Simulation summary

According to harmonic transition-state theory on optB88-vdW//rev-vdW-DF2, the reaction HCOOH* → HCOO* + H* on Rh(111) precovered with 1.3 acac per nm² (1.57 nm² cell, acac: acetylacetonate) (remark: the same calculation in rev-vdW-DF2 missed its lab check on clean surfaces' barriers) has a log10 of the forward rate constant in s⁻¹ (200 °C) of 10.3, a log10 of the forward rate constant in s⁻¹ (300 °C) of 10.8, a log10 of the forward rate constant in s⁻¹ (400 °C) of 11.2 and a log10 of the backward rate constant in s⁻¹ (300 °C, per site at unit coverages) of 5.3.

According to LAK on r2SCAN geometries, an In atom (neighbours O at 2.02, 2.07, 2.08 and 2.27 Å; H at 2.44 Å; nearest metal Zn at 2.97 Å; 2.26 Å from the defect) at an O vacancy with one H 2.0 Å away (charge 0; as H on metal; the missing O was bonded to 1 In, 1 Ga and 1 Zn; the metals nearest to the vacant site are Ga at 1.7 Å, In at 2.3 Å, Zn at 2.6 Å, Zn at 2.9 Å and Ga at 3.4 Å) in amorphous In-Ga-Zn oxide (In:Ga:Zn = 2:1:1) (remark: a learned potential made the glass; this form is never the stable one in HSE06) has a net s spin on the atom (in its PAW sphere) of 0.001 electrons, a net p spin on the atom (in its PAW sphere) of 0.011 electrons and a net d spin on the atom (in its PAW sphere) of 0.009 electrons.

According to PBEsol on rescaled r2SCAN geometries, an O(i) center in niobium nitride (space group No. 187) (at 1 bar O2, assuming no compound formation) (remark: not checked against measurements) has a log10 of the solubility in O atoms per host atom (100 °C) of -11.1, a log10 of the solubility in O atoms per host atom (400 °C) of -8.6 and a log10 of the solubility in O atoms per host atom (800 °C) of -7.3.

According to HSE06, a H(i)-Ti(Al) pair in wurtzite aluminum nitride (space group No. 186) (charge +1, spin 1/2, about Cs symmetry, nucleus: Al with 4 N at 1.87 to 1.89 Å, 3.16 Å from the atom with the most spin, mean of 2 alike) (remark: this charge is never the stable one; the isotropic part lacks core polarization) has an isotropic ²⁷Al hyperfine coupling a of 11.9 MHz and an axial ²⁷Al hyperfine coupling b (A∥ = a + 2b) of 1.03 MHz.

At the HSE06 on r2SCAN geometries level, an O atom (bonded to 2 In and 2 Zn; to 2 In and 1 Zn without the defect; 3.44 Å from the defect) at an O vacancy with one H 4.2 Å away (charge +1; as H on metal; the missing O was bonded to 3 In and 1 Zn; the metals nearest to the vacant site are In at 2.0 Å, In at 2.3 Å, In at 2.5 Å, Zn at 2.6 Å and Zn at 2.6 Å) in amorphous ternary oxide containing indium and zinc in a mole ratio of 1 to 1 (remark: such values missed their lab check; a learned potential made the glass) shows a quadrupole coupling C_Q of ¹⁷O of -2.34 MHz.

According to ωB97M-V//ωB97X-D3(BJ), the pre-abstraction complex for Al(C2H5)3 + F → Al(CH3CH)(C2H5)2 + HF (gas phase) (in the doublet electronic state) (remark: not checked against measurements) has an enthalpy at 298 K relative to the separated reactants of -386.7 kJ/mol.

According to HSE06, a vacancy of Zn in ZnTe (space group F-43m) (net spin 0 μB at charge 0 and 1 μB at charge -1) (remark: the spin is unsure; one vibration describes it poorly; such barriers missed their lab check, and real ones can be far lower) has a classical capture barrier from the configuration-coordinate curves (electron capture at charge 0) of 0.09 eV.

According to r2SCAN+rVV10 on rev-vdW-DF2 geometries, an ordered monolayer of the carboxylic acid C12H25NO2 (R-COOH → RCOO* + H*, R = 11-aminoundecyl, H* on a surface anion) on bare (0001) surface of α-Al2O3 (Γ = 5.11 molecules nm⁻², 1/cell) (remark: this kind of calculation missed its lab check; such changes were mostly too negative) has a change in work function on coating (the step in the vacuum level, with no band bending) of -0.48 eV.

At the r2SCAN level, an In atom (neighbours O at 2.11, 2.20, 2.22, 2.25, 2.28 and 2.29 Å; nearest metal Ga at 3.28 Å; 6.25 Å from the defect) at an O vacancy with one H 4.3 Å away (charge 0; as H on metal; the missing O was bonded to 3 Ga; the metals nearest to the vacant site are Ga at 1.7 Å, Zn at 2.0 Å, In at 2.1 Å, Ga at 3.1 Å and Zn at 3.4 Å) in amorphous In-Ga-Zn oxide (In:Ga:Zn = 1:4:1) (remark: not checked against measurements; a learned potential made the glass; this method's Ga and In couplings were 30 to 70% too small in two measured radicals; the isotropic part lacks core polarization; this form is never the stable one in HSE06) shows an isotropic ¹¹⁵In hyperfine coupling of 24.0 MHz, a principal ¹¹⁵In hyperfine value (smallest in size) of 23.6 MHz, a principal ¹¹⁵In hyperfine value (middle in size) of 24.0 MHz and a principal ¹¹⁵In hyperfine value (largest in size) of 24.3 MHz.

At the optB88-vdW//rev-vdW-DF2 level, SiHCl3(a) → SiHCl2(a) + Cl(a) on Si-terminated CoSi2(111) predosed to a coverage of 5.4 Co atoms/nm² (A = 1.12 nm²) (remark: the same calculation in rev-vdW-DF2 missed its lab check on clean surfaces' barriers; the program warned about an electronic state; DFT didn't follow the whole path; it binds differently on the clean surface) shows an energy of the transition state less that on the clean surface, both relative to the gas of -1.34 eV.

According to r2SCAN with semicore states, a Zn atom (bonded to 4 O at 1.89 to 2.08 Å) in amorphous In-Zn oxide (In:Zn = 1:2) (defect-free, quenched sample 7) (remark: such values missed their lab check; a learned potential made the glass) has a quadrupole coupling C_Q of ⁶⁷Zn of -26.1 MHz.

At the DD-RSH-CAM level, a Cr(Si) center in zircon-type ZrSiO4 (remark: less sure for a partly filled d or f shell; this method missed its lab check) shows a transition level above valence band (-1/-2) of 6.29 eV and a transition level below conduction band (-1/-2) of 1.71 eV.

At the r2SCAN+rVV10 level, a free-standing (111) film of 6 cation layers cut from monoclinic (P21/c) HfO2 (bare, doped with 1 La for Hf and 1 interstitial H per 49 Å² cell, dopants in the middle layers) (remark: not checked against measurements) shows a mean effective coordination number of La of 6.6, a mean bond length of La of 2.364 Å, a mean Bader charge of La of 2.15 e, a shortest distance from La to H of 3.93 Å and a mean change in the bond vectors far from the dopants of 0.03 Å.

According to DD-PBE0 on HSE06 geometries, a V(O)-Ta(Zr) pair in monoclinic zirconia (charge 0, spin 1/2, on the O site with 4 Zr at a mean 2.21 Å, about C1 symmetry, nucleus: Zr with 7 O at 2.04 to 2.27 Å, 3.58 Å from the atom with the most spin) (remark: not checked against measurements) has a quadrupole coupling eQVzz/h of ⁹¹Zr of -22.1 MHz.

According to optB88-vdW on rev-vdW-DF2 geometries, an ordered monolayer of the amine C12H27N (R-NH2 → RNH2*, R = dodecyl) on pristine Ti(0001) (Γ = 4.49 molecules nm⁻², 1/cell) (remark: this kind of calculation missed its lab check; r2SCAN+rVV10's magnetism here may be an artefact; such changes were mostly too negative; noisy by about 0.05 eV; without spin, though the layer may be magnetic) has a change in work function on coating of -2.67 eV.

At the HSE06 level, a Be(i)-Cd(Ga) pair in alpha-gallium nitride (lowest-energy configuration for each charge state) (remark: not checked against measurements) shows a lowest principal value of the elastic dipole (positive if it expands the crystal) (charge +1, Fermi level at the valence band top) of 15.4 eV, a middle principal value of the elastic dipole (positive if it expands the crystal) (charge +1, Fermi level at the valence band top) of 18.5 eV and a highest principal value of the elastic dipole (positive if it expands the crystal) (charge +1, Fermi level at the valence band top) of 19.4 eV.

At the r2SCAN level, F on O's site next to N on O's site in HfSiO4 (space group I41/amd) (in its lowest form at each charge) (remark: the supercell may bias an open shell's anisotropy; not checked against measurements) shows a slope of the formation energy with tensile biaxial strain in the (001) plane (charge +1, Fermi level at the valence band top) of -68 meV/%, a slope of the formation energy with tensile strain under uniaxial stress along [100] (charge +1, Fermi level at the valence band top, minimum over orientations) of -90 meV/% and a slope of the formation energy with tensile strain under uniaxial stress along [100] (charge +1, Fermi level at the valence band top, maximum over orientations) of 25 meV/%.

At the LAK on r2SCAN geometries level, an H atom (of a hydroxyl; nearest O at 0.977 and 1.93 Å; its O has In at 2.19 Å (which has 6 O), In at 2.26 Å (7 O), In at 2.26 Å (5 O)) at interstitial H (charge -1; as a hydroxyl; nearest metals In at 2.4 Å, Ga at 2.6 Å, In at 2.6 Å, In at 2.7 Å and In at 2.8 Å) in amorphous In-Ga oxide (In:Ga = 3:1) (remark: such values missed their lab check, which had only other elements; a learned potential made the glass; it may ionize in a larger cell; metals trap two of the electrons, and in HSE06 such forms are almost never as stable as charge +1) shows a quadrupole coupling C_Q of ²H of 0.256 MHz and a field-gradient asymmetry η of 0.04.

According to r2SCAN-D4//ωB97X-D3(BJ), the reaction of InHCl2 with H2 to form InH2Cl and HCl in the gas phase has a reaction enthalpy at 298 K of 100.7 kJ/mol.

According to r2SCAN on HSE06 geometries, an O(i)-Zr(Ga) pair in beta-gallium oxide (space group No. 12) (charge 0, spin 1/2, on the Ga site with 6 O at a mean 2.00 Å, about C1 symmetry, nucleus: O with 3 Ga at 1.81 to 1.97 Å, 4.41 Å from the atom with the most spin) (remark: this charge is never the stable one) has a quadrupole coupling eQVzz/h of ¹⁷O of 6.31 MHz and a net spin on the atom (in its Voronoi cell) of 0.031 electrons.

According to r2SCAN+rVV10, trisilylamine adsorbed on a free monolayer of WSe2 (0.66 intact molecules per nm²) has a deformation energy of the surface of 0.00 eV, a deformation energy of the adsorbate of 0.05 eV, an interaction energy of the deformed adsorbate and surface of -0.50 eV and a nonlocal dispersion term of the adsorption energy of -0.37 eV.

According to LDA, rutile TiO2:B (3 B_Ti + 1 B_i per 12 f.u.) (stress-free P1 phase, most stable arrangement tested, ideal rutile frame with a ≤ b, single-domain state at fixed strain and 0 K) (remark: the same calculation in r2SCAN+rVV10 missed its lab check; the rutile cell is partly reconstructed; the rutile cell can't hold a distortion that may lower it; the cell is polar, so this may be a frozen ferroelectric's response; undoped rutile TiO2 comes out much too soft) has a mean static permittivity of 44.1, a static permittivity along a of 52.0, a static permittivity along b of 44.8 and a static permittivity along c of 35.7.

According to harmonic transition-state theory on rev-vdW-DF2, CH3N(C)CHCHO(ads) → CH3N(C)CHCO(ads) + H(ads) on the Co(0001) surface (remark: this method missed its lab check on barriers) has a log10 of the forward rate constant in s⁻¹ (200 °C) of 8.0, a log10 of the forward rate constant in s⁻¹ (300 °C) of 8.8, a log10 of the forward rate constant in s⁻¹ (400 °C) of 9.4 and a log10 of the backward rate constant in s⁻¹ (300 °C, per site at unit coverages) of 6.2.

According to r2SCAN molecular dynamics, a lattice Al atom given an initial recoil energy in aluminum arsenide (space group No. 216) (PKA coordinated by 4 As, 144-atom supercell, 0 K, recoil direction [-1 0.15 0.55], 46° from the direction to a bonded neighbor, impact parameter 1.1 Å with the As atom 4.6 Å ahead, single trajectory, PKA energy 29.7 eV) has a kinetic energy of the struck atom (at 405.86 fs) of 0.24 eV and a kinetic energy of the struck atom (at 609.39 fs) of 0.65 eV.

At the PBEsol (partly with r2SCAN force constants) + T-matrix and Boltzmann transport level, a Br(C) center in β-silicon carbide (q = +1, n_def = 1 × 10²⁰ cm⁻³, no scattering by free carriers) (remark: the same calculation in r2SCAN missed its lab check on dopants that give free carriers; the defect's scattering is probably a little low; from a small supercell, whose images affect the defect strongly) shows a mean phonon-defect scattering rate (2 THz) of 0.87 ns⁻¹, a mean phonon-defect scattering rate (3 THz) of 11 ns⁻¹, a mean phonon-defect scattering rate (4 THz) of 400 ns⁻¹, a mean phonon-defect scattering rate (6 THz) of 90 ns⁻¹, a mean phonon-defect scattering rate (8 THz) of 120 ns⁻¹ and a mean phonon-defect scattering rate (12 THz) of 100 ns⁻¹.

At the rev-vdW-DF2 level, the band of the antisymmetric Zn-O stretch of O bonded to Mo and three Zn (the lower in wavenumber of 2 such; one mode per cell) at the reacting site after the step MoO2Cl2 → MoO2Cl* + Cl* on clean (10-10) facet of wurtzite ZnO (simulation cell of 1.3 nm²) (remark: the product may have lower forms) shows a mean length of the stretching bonds of 2.088 Å.

According to RPBE ΔSCF on r2SCAN+rVV10 geometries, an N atom (in C4H12N2Si; bonded to 2 C and Si) of reacted SiH2(NMe2)2 (split into C4H12N2Si (on Ir) and 2 × H (on Ir)) on pristine Ir(111) (adsorbed at a surface density of 0.98 × 10¹⁴ per cm²) (remark: its lab check passed, but had no case like this; other products may be lower) has a core-level N 1s binding energy (from the Fermi level, calibrated to one measured line) of 398.22 eV.

At the transition-state theory on r2SCAN+rVV10 level, the reaction Si-O + H2 → Si-H + H-O of one molecule with one Si-O bond in a-Zn2SiO4 (single site picked for low TS energy, d(Si–O) = 1.62 Å, attacked Si coordination 4 O, leaving O coordination 1 Si + 2 Zn, angles to the bond at that O = 120°, 141°) (remark: not checked against measurements; a learned potential made the glass; other bonds change too; may be several orders of magnitude too high; the search is unsure in glasses with a metal; reducing the cations instead may be far more favourable; rough, as the saddle's unstable mode wasn't resolved; the attacked bond doesn't fully break; no tunnelling or back reaction) shows a log10 of the rate constant in s⁻¹ (once the molecule is beside the bond, 25 °C) of -5.0 and a log10 of the rate per bond in s⁻¹ (in equilibrium with the gas at 1 bar, 25 °C) of -19.6.

At the PBEsol level, indium cluster (n = 6) on a monolayer MoTe2 support (unreacted on the surface) (remark: the same calculation in r2SCAN+rVV10 missed its lab check) shows an energy of the heaped or upright form less the flat-lying form of -0.14 eV.

According to r2SCAN, an O atom (bonded to 3 In; 2.77 Å from the defect) at interstitial H (charge -1; as H on metal; nearest metals In at 1.9 Å, In at 2.1 Å, In at 2.9 Å, In at 3.3 Å and In at 3.4 Å) in amorphous In2O3 (remark: such values missed their lab check; a learned potential made the glass; usually not the lowest form at this charge) has a quadrupole coupling C_Q of ¹⁷O of 4.94 MHz and a field-gradient asymmetry η of 0.50.

According to PBEsol, monoclinic P21/c HfO2 with 12.5% cation-site La doping and 3.12% of O sites vacant for charge compensation (epitaxially strained to the (001) plane of the polar phase at -2% biaxial strain, in its own lowest-energy orientation, single Hf28La4O62 SQS) (remark: not checked against measurements; the polar phase is strongly distorted) has an energy relative to the polar Pca21 film of 2.6 meV per formula unit.

At the LAK on r2SCAN geometries level, an H atom (neighbours Ga at 1.57 Å (which has 3 O); nearest O at 2.56 and 2.71 Å) at an O vacancy holding one H (charge -1; as H on metal; the missing O was bonded to 2 In, 1 Ga and 1 Zn; nearest metals In at 1.7 Å, Ga at 2.0 Å, In at 2.4 Å, Zn at 2.7 Å and Zn at 3.4 Å) in low-density a-InGaZnO4 model with ρ = 4.75 g·cm⁻³ (remark: such values missed their lab check, which had only other elements; a learned potential made the glass; it may ionize in a larger cell; metals trap two of the electrons, and in HSE06 such forms are almost never as stable as charge +1) shows a quadrupole coupling C_Q of ²H of 0.069 MHz and a field-gradient asymmetry η of 0.11.